Task: estimate the HSE06 hybrid DFT result for N on Si's site with added H near the interface of SiO2 on Si0.75Ge0.25(001) strained to Si (at a depth of 3.8 Å in the Si₀.₇₅Ge₀.₂₅ from interface 1) (remark: one site in one model; not checked against measurements).
Answer: binding energy (positive if bound) relative to a free H atom (charge -1 before and after) 2.20 eV